Calculations on GeSi₂S₆ (C2/c, no. 15) with r2SCANh yield a total magnetic moment per atom of 0.00 μB/atom.